crystal; symmetry; system; functional; remark; result; lab value
Co3Ni8; C2/m; (113) surface; r2SCAN; -; surface energy 2.20 J/m2; -
Mo3N2; C2/m; -; rev-vdW-DF2; -; volume 11.2 Å³/atom; -
chalcopyrite ZnGeP2; I-42d; -; HSE06, on the structure from r2SCAN+rVV10; -; electronic permittivity in HSE06 9.63; electronic permittivity = 10.07 (chalcopyrite)
Ba5Pd2Au5; C2/m; -; r2SCAN; -; "width of the hyperbolic range of photon energy 0.00 eV; chroma C* 4; lightness L* 69; redness a* 2; yellowness b* 3; least plasma energy over polarisations 2.33 eV"; -
HoPtGe; Pnma; -; r2SCAN; -; formation energy -1.25 eV/atom; -
jadeite (NaAlSi2O6); C2/c; temperature: 300, mass of: Na, mass: 6.9; Boltzmann equation in r2SCAN, with Na's mass set to 6.9; -; "mean lattice thermal conductivity at 300 K by the Boltzmann equation in r2SCAN, with one element's mass changed 13.29 W/(m K); lattice thermal conductivity in its best direction at 300 K by the Boltzmann equation in r2SCAN, with one element's mass changed 17.76 W/(m K); lattice thermal conductivity in its worst direction at 300 K by the Boltzmann equation in r2SCAN, with one element's mass changed 10.70 W/(m K); ratio of the best direction's lattice thermal conductivity to the worst's at 300 K by the Boltzmann equation in r2SCAN, with one element's mass changed 1.66; mean lattice thermal conductivity with one isotope of each element at 300 K by the Boltzmann equation in r2SCAN, with one element's mass changed 13.31 W/(m K); mean width of the phonons, as a share of their frequency, at 300 K by the Boltzmann equation in r2SCAN, with one element's mass changed 1.20 %"; -
Ag2Mo3Te3O16; C2; -; r2SCAN; -; "density 5.54 g/cm³; energy above competing phases 8 meV/atom; cohesive energy 4.59 eV/atom"; -
HfMoO4; C2/m; -; r2SCAN; -; formation energy -2.83 eV/atom; -
Fe13Co3; P4/mmm; -; r2SCAN+DMFT at 600 K with a fixed double counting, paramagnetic, from the conductivity under 0.5 eV; -; plasma energy of the conductivity under 0.5 eV by DMFT 5.47 eV; -
rock-salt barium oxide; -; -; PBE0, of the electrons alone, at long wavelengths; -; "birefringence 0.000; refractive index 1.912"; refractive index = 1.98 (at 589 nm, made by fusion)
US2O9; P-1; -; r2SCAN+rVV10; -; "density 4.49 g/cm³; energy above competing phases -22 meV/atom; cohesive energy 5.15 eV/atom"; -
Ca2Al3Ge; Cm; -; r2SCAN, for the best-conducting or the mean polarisation; above a zero of ε1 at 0.83 eV that is too damped to count; energy of the lowest plasmon for the best-conducting or the mean polarisation 13.50 eV; -
La3InTe2; Immm; temperature: 300, mass of: In, mass: 127.6; Boltzmann equation in the hybrid HSE06, with In's mass set to 127.6; "without scattering by electrons; metallic, and in good metals electrons carry most of the heat; the lattice part leaves out scattering by electrons, so may be too high"; "lattice thermal conductivity along b at 300 K by the Boltzmann equation in HSE06, with one element's mass changed 19.18 W/(m K); lattice thermal conductivity along c at 300 K by the Boltzmann equation in HSE06, with one element's mass changed 11.05 W/(m K)"; -
β-diplatinum silicide(10-11) surface; -; -; r2SCAN; -; surface energy 1.58 J/m2; -
LuAP perovskite(121) surface; -; -; r2SCAN; -; ionization potential 6.62 eV; -
Pr12Ni6Sb; Im-3; -; r2SCAN, from the optical spectrum; -; plasma energy of the free electrons 1.93 eV; -